DFT results

- tetragonal ordered PbS0.2Te0.8 (I4/mmm), biaxially strained by +1.5% in the (001) plane, cell otherwise fixed: DFT-PBE electron effective mass 0.20 m_0
- MoSeTe, nanosheet: DFT-r2SCAN electron effective mass 0.59 m_0
- monoclinic Sc2GaIn3N6 (Cm): DFT-PBEsol electron effective mass 0.18 m_0
- monoclinic ordered W0.25Mo0.75SSe (Pm): GFN1-xTB (tight binding) (remark: doubtful: it relaxed to a cell whose proportions differ from the given one's by over 8%) electron effective mass 0.87 m_0
- 3R-MoSSe (R3m), biaxially strained by -2% in the (0001) plane: GLLB-SC electron effective mass 0.50 m_0
- InAl3N4 (Cm), -1% uniaxial strain along [001]: DFT-PBEsol electron effective mass 0.24 m_0
- monoclinic CuGaSiO4 (Cc), biaxially strained by +1.5% in the (001) plane: DFT-PBE electron effective mass 1.44 m_0
- monoclinic ordered Mg0.5Zn0.5Se0.75Te0.25 (Pm): DFT-PBEsol electron effective mass 0.13 m_0